Simulation summary

crystal & symmetry & case & theory & volume [Å^3/atom] \\
\hline
Y$_{5}$Ti$_{3}$N$_{8}$ & R-3m & under uniaxial strain of +0.8% in the [1-100] direction & PBEsol & 12 \\
AlBN$_{2}$ & Pmm2 & under 6 GPa pressure & r2SCAN+rVV10 & 10 \\